First-principles data

LAK on r2SCAN geometries run on amorphous mixed oxide of indium, gallium and zinc in the atomic proportions 1:3:2, O atom (bonded to 1 In and 2 Ga at 1.84 to 2.21 Å), defect-free, quenched sample 7 (remark: such values missed their lab check; a learned potential made the glass) finished: quadrupole coupling C_Q of ¹⁷O = 4.51 MHz
HSE06 on r2SCAN geometries run on amorphous InGaZnO4 of low density (4.75 g/cm³), O atom (bonded to 2 In, 1 Ga and 1 Zn; to 2 In and 1 Ga without the defect; 3.58 Å from the defect) at interstitial H (charge +1; as a hydroxyl; nearest metals In at 2.6 Å, In at 2.7 Å, Zn at 3.0 Å, Zn at 3.6 Å and Zn at 3.8 Å) (remark: such values missed their lab check; a learned potential made the glass) finished: quadrupole coupling C_Q of ¹⁷O = -3.84 MHz
LAK on r2SCAN geometries run on amorphous In-Ga-Zn oxide (In:Ga:Zn = 3:1:2), O atom (bonded to 1 In, 1 Ga and 1 Zn at 1.84 to 2.13 Å), defect-free, quenched sample 2 (remark: such values missed their lab check; a learned potential made the glass; the sign means little, as η is near 1) finished: quadrupole coupling C_Q of ¹⁷O = -4.80 MHz
LAK on r2SCAN geometries run on amorphous In-Ga-Zn oxide (In:Ga:Zn = 2:3:1), O atom (neighbours Ga at 1.81 Å (which has 4 O), Ga at 1.83 Å (4 O), In at 2.41 Å (5 O); 3.91 Å from the defect) at an O vacancy holding two H (charge 0; as two H on metals; the missing O was bonded to 2 In, 1 Ga and 1 Zn; nearest metals In at 1.8 Å, Ga at 2.1 Å, Zn at 2.4 Å, In at 2.4 Å and In at 3.4 Å) (remark: such values missed their lab check; a learned potential made the glass) finished: quadrupole coupling C_Q of ¹⁷O = 4.43 MHz, field-gradient asymmetry η = 0.65
LAK on r2SCAN geometries run on amorphous mixed oxide of indium, gallium and zinc in the atomic proportions 5:1:3, O atom (bonded to 2 In and 2 Ga at 1.86 to 2.20 Å), defect-free, quenched sample 3 (remark: such values missed their lab check; a learned potential made the glass; the sign means little, as η is near 1) finished: quadrupole coupling C_Q of ¹⁷O = 2.30 MHz
r2SCAN run on amorphous oxide of Ga and Zn in the atomic ratio 2:1, O atom (bonded to 3 Zn at 1.81 to 1.91 Å), defect-free, quenched sample 2 (remark: such values missed their lab check; a learned potential made the glass) finished: quadrupole coupling C_Q of ¹⁷O = 5.22 MHz, field-gradient asymmetry η = 0.21
r2SCAN run on amorphous Ga-Zn oxide (Ga:Zn = 1:2), O atom (bonded to 2 Ga and 1 Zn; 3.32 Å from the defect) at an O vacancy (charge +2; the missing O was bonded to 2 Ga and 2 Zn; nearest metals Zn at 1.6 Å, Zn at 2.1 Å, Ga at 2.4 Å, Ga at 2.9 Å and Zn at 3.1 Å) (remark: such values missed their lab check; a learned potential made the glass; includes a lasting rearrangement of the glass) finished: quadrupole coupling C_Q of ¹⁷O = 5.75 MHz, field-gradient asymmetry η = 0.51
HSE06 on r2SCAN geometries run on amorphous mixed oxide of indium, gallium and zinc in the atomic proportions 1:2:1, O atom (bonded to 2 Ga and 1 Zn at 1.84 to 1.99 Å), defect-free, quenched sample 1 (remark: such values missed their lab check; a learned potential made the glass) finished: quadrupole coupling C_Q of ¹⁷O = 5.38 MHz